First-principles data

[DFT-r2SCAN] CdGa4As4S (R3m): ordinary refractive index = 3.248, n (E ∥ c) = 3.148
[r2SCAN and r2SCAN+rVV10] AgGaTeSe (Cc): RI for light linearly polarised in the direction θ = 61° (from z), φ = 180° (from x) = 2.970, refractive index for polarisation parallel to the b-axis = 2.980, RI for light linearly polarised in the direction θ = 29° (from z), φ = 0° (from x) = 3.000